Computed values

InGaZnO4 quenched into the amorphous state at 3 K ps⁻¹, O atom (bonded to 1 In, 1 Ga and 2 Zn; 3.11 Å from the defect) at an O vacancy holding one H (charge +1; as H on metal; the missing O was bonded to 1 In, 1 Ga and 2 Zn; nearest metals Ga at 1.9 Å, Zn at 2.1 Å, Zn at 2.5 Å, In at 2.6 Å and Ga at 3.5 Å)
functional: r²SCAN
remark: not checked against measurements; a learned potential made the glass; without the cell's charged background, about 0.2 eV higher per unit of positive charge; with the core hole its sign may differ
O 1s XPS binding energy shift (initial-state approximation) referenced to the mean of all O sites in the defect-free film: 0.00 eV
O 1s binding energy shift without final-state effects, relative to the same atom in the absence of the defect: 0.03 eV

V (Im-3m, No. 229), diffusion of interstitial C, CH4 and H2 partial pressures of 1 bar each, dilute-solution approximation, compound formation neglected
functional: PBEsol + harmonic transition-state theory on rescaled r2SCAN geometries and vibrations
remark: the same calculation in r2SCAN missed its lab check on diffusivities; run without spin, though r2SCAN would give the crystal moments; beyond the dilute limit, so only a formal value
log10 permeability in atoms/(m·s) at 100 °C: 14.1
log10 permeability in atoms/(m·s) at 400 °C: 20.2
log10 permeability in atoms/(m·s) at 800 °C: 23.3

one Sr interstitial in organosilicate glass (SiCOH) with one CH3 per Si, Fermi level at the middle of the band gap
functional: r2SCAN+rVV10 on r2SCAN geometries
remark: not checked against measurements; the glass is a bond-switching model
q of the most stable charge state: 2 e

Cl-terminated Ge(111) (one Cl per surface Ge atom), etch step (*Ge)3GeCl + HF(g) → (*Ge)2GeClF + *GeH (HF breaking the Ge-Ge back bond), simulation cell of 1.25 nm²
functional: HSE06-D3(BJ)//r2SCAN+rVV10
remark: its k-points omit Γ, so the gap may be too wide
calculated band gap of the thin slab before the reaction step, including surface states: 1.72 eV
energy of the highest occupied state of the initial slab, referenced to vacuum: -6.54 eV
LUMO level of the slab before the etch step (E_vac = 0): -4.82 eV
calculated transition-state bandgap of the thin slab with surface states: 1.63 eV
calculated post-reaction thin-slab bandgap (products adsorbed, surface states included): 1.78 eV

amorphous SiO2 surface with an OH density of 4.1 nm⁻², reaction O-H* + Ru(tmm)(CO)3 → O-Ru(CO)3(tmm·H)* (Ru(tmm)(CO)3 = tricarbonyl(trimethylenemethane)ruthenium) at a full inhibitor layer of 1,2,4-triazole (bound by triazole + OH* → C2H2N3* + H2O; 3.4 per nm²), less one molecule per cell,, A = 1.45 nm² per cell
functional: HSE06-D3(BJ)//r2SCAN+rVV10
remark: not checked against measurements; one patch of a glass that a learned potential made; the slab has a lower form
ETS relative to the separated reactants: 0.97 eV
activation energy Ea referenced to the adsorbed state: 1.67 eV
ΔETS, inhibited minus uninhibited surface, each at its best site: 0.85 eV
reaction energy before product desorption, relative to the separated reactants: -0.25 eV

initial intermediate in the rupture of the Si-N bond of Si(OH)3-NH2, a molecular model of silicon nitride, by the NH2O⁻ anion in water, 3 further explicit waters, etchant at 1 mol/L, associative path; at this point: adduct
functional: B3LYP-D4/C-PCM
length of the Si–N bond to the leaving group: 1.761 angstrom

tetragonal polymorph of Hf0.5Zr0.5O2 (P42/nmc) with titanium replacing 6.25% of the host cations, in-plane cell vectors of the polar phase's (111) plane scaled by 0% biaxial strain, own orientation of lowest energy, one special quasi-random Hf15Zr15Ti2O64 cell
functional: r²SCAN
remark: not checked against measurements; the tetragonal cell is distorted, and is tetragonal only on average
calculated E_gap (counting any defect levels): 3.84 eV

unsupported 8-cation-layer (011) slab cleaved from ferroelectric o-HfO2 (Pca21), polar axis along c, 1 HF adsorbed on each surface per 37 Å² cell
functional: one-shot HSE06 on r2SCAN+rVV10 orbitals and geometries
remark: not checked against measurements; includes the effect of the field from its faces' net charge; it may have no barrier to the lower form; only metastable
surface excess energy per unit area relative to the parent crystal and gaseous HF at 0 K, averaged over both sides: 0.662 J/m^2
energy with respect to the bulk monoclinic (P21/c) phase and isolated HF at 0 K: 263.6 meV per cation

CH3CH(CH2)CH3 adsorbed on the Al/Ni-terminated NiAl(110) surface
functional: RPBE//rev-vdW-DF2
remark: the same calculation in rev-vdW-DF2 missed its lab check
reaction energy of formation from gaseous CH4 and gaseous H2: 3.83 eV

NiSi (Pnma, No. 62), diffusion of interstitial He, kick-out path with He replacing Si, parallel to [100], the direction of lowest diffusivity
functional: PBEsol + harmonic transition-state theory on rescaled r2SCAN geometries and vibrations
remark: not checked against measurements; most of the impurity would be trapped at vacancies, so a measured diffusivity would be lower
common logarithm of the diffusion constant in m² s⁻¹ at 100 °C: -22.7
common logarithm of the diffusion constant in m² s⁻¹ at 400 °C: -15.1
common logarithm of the diffusion constant in m² s⁻¹ at 800 °C: -11.7
activation energy for diffusion from the Arrhenius slope at 400 °C: 1.24 eV
log₁₀[D₀/(m² s⁻¹)] at 400 °C: -5.9

the gas-phase ion-pair formation e⁻ + InMe3(C2H4) → InMe2(C2H4)⁺ + CH3⁻ + e⁻
functional: PBE0-D3(BJ)//ωB97X-D3(BJ)
remark: not checked against measurements
0 K thermochemical limit for the reaction: 8.09 eV

H2PO4⁻-induced splitting of the Al–O bond in a water-solvated aluminum silicate cluster (Al(OH)2(H2O)-OSi(OH)3), 3 additional explicit water molecules, 1 M etchant, pathway in which the metal first binds the incoming group
functional: PBE0-D3(BJ)/SMD//B3LYP-D4
remark: this method missed its lab check; the metal has fewer neighbors than in many solids, so may react far more easily than its film; the metal may hold too few waters; ωB97M-V's barriers on metals are below measured ones; forms with a further bridge, which can be much lower, were left out
Δ‡G at 25 °C (greatest increase from the reactants or any preceding local minimum): 48.0 kJ mol⁻¹
log10 of the per-bond transition state theory rate in s⁻¹ at 25 °C in 1 M etchant: 4.4

pristine RuAl(110), surface Ru atom (bonded to 6 Al and 4 Ru, and to O of the adsorbate; 0.1 Å above the adsorbate-free surface's top heavy atom) beside intact adsorbed N2O, surface concentration Γ = 1.00 nm⁻²
functional: RPBE ΔSCF on r2SCAN+rVV10 geometries
remark: its lab check passed, but had no case like this; at best metastable, as a reacted form is lower
ΔEB(Ru 3d5/2) relative to the substrate line: 0.35 eV

AlNTi2 (P63/mmc, No. 194), Si diffusion by exchange with a vacancy, substituting for Al, as a complex with a vacant Al site
functional: optB86b-vdW on r2SCAN geometries
remark: the same calculation in r2SCAN missed its lab check
activation energy for diffusion with a frozen-in vacancy concentration: 0.61 eV

Pb3SiZr5 (P63/mcm, No. 193), r2SCAN-optimized geometry
functional: PBEsol + Boltzmann transport with a constant relaxation time
remark: the same calculation in r2SCAN missed its lab check on Hall coefficients for a constant mean free path; the mean Hall coefficient's sign depends on the scattering that is assumed
weak-field ordinary Hall coefficient at 295 K with the magnetic field along the a axis: -2.52 ×10⁻¹⁰ m³/C
normal Hall coefficient at 295 K in a weak magnetic field parallel to c (negative for n-type conduction): 4.31 ×10⁻¹⁰ m³/C
ordinary ⟨RH⟩ (295 K, B → 0, orientation average): -0.241 ×10⁻¹⁰ m³/C

N4Si3 (P63/m, No. 176), β-Si3N4 structure, uniaxial strain perpendicular to (0001), in-plane lattice parameters fixed
functional: HSE06 on r2SCAN geometries
remark: not checked against measurements
theoretical strength in uniaxial strain estimated at the r2SCAN peak-stress strain: 65.6 GPa